According to DFT-r2SCAN, Ba3SiO (Imma) (at 6 GPa) (remark: doubtful: the gap is so narrow that the bands may be crossed or inverted) has a calculated direct band gap of 0.088 eV.

At the DFT-r2SCAN level, KFrBr2 (R-3m, #166) (at the lattice parameters of FrKI2) (remark: without LO-TO splitting) shows a highest Γ-point phonon frequency of 83 1/cm.

At the vdW-DF-cx level, Al3Cu4Mo (P4/mmm, #123) shows a density of states within about 0.2 eV of the Fermi energy of 0.550 states/eV per atom.

According to DFT-HSE06, Na2BaSrP2 (P-4m2) has a lowest zone-centre optic mode frequency (negative when imaginary) of 66.12 1/cm.

According to DFT (LDA), SnTi2SSe5 (P3m1, #156) has a ΔEf of -0.93 eV atom⁻¹.

According to PET-OMat-S (machine-learned potential), Al2Pd3 (I4/mmm, #139) has a ΔEf of -0.83 eV atom⁻¹.

At the MS-PBEl level, SrBaKRbCl6 (R3, #146) shows a cell volume per atom of 38.3 Å³ per atom.

At the HSE06+D3(BJ) level, Ca2SCl2 (P-3m1, #164) shows a ΔEf of -2.61 eV atom⁻¹.

According to DFT-PBEsol, ZnZrMg (P4/nmm, #129) ((001)-plane biaxial strain: +2.4%) (remark: without LO-TO splitting) has a highest Γ-point phonon frequency of 244 1/cm.

According to DFT-PBEsol, CoNi3Ga4Ge4 (I-42m) has a lowest zone-centre optic mode frequency (negative when imaginary) of 98.64 1/cm.

At the DFT (LDA) level, V2Te (P4/nmm) (remark: doubtful: it includes the strain energy of another functional's geometry) shows a ΔEf of -0.17 eV atom⁻¹.

According to DFT-PBEsol, La2YInN (P4/mmm) has a ΔEf of -0.98 eV atom⁻¹.

According to SCAN, Cs2AlF5 (cesium pentafluoroaluminate) (P4/mmm, #123) has a ΔEf of -3.54 eV atom⁻¹.

According to GAM, CaTeO4 (P2/c) (on the lattice of CaWO4) has an orientationally averaged electronic relative permittivity εr,∞ of 3.675 and an isotropically averaged refractive index n(λ → ∞) of 1.917.

At the DFT-PBEsol level, TiCdN2 (R-3m, #166) shows a bulk modulus of 206 GPa.

At the PET-OMAD-S (machine-learned potential) level, MgCdSSe (P3m1) (-1% biaxial strain in the (0001) plane) shows a strain energy of 1.315 meV per atom and an avg. in-plane stress (+ = tension) of -0.842 GPa.